Calculated properties

Ti3MoC3 (space group Cmcm) was studied in linear response in r²SCAN, where its EPC constant λ equals 0.36. Within DD-r²SCANH with spin-orbit coupling, SrBe(CN2)2 (space group Pnma) is found to have a bandgap difference (lowest direct − fundamental, DD-r2SCANH) of 0.11 eV.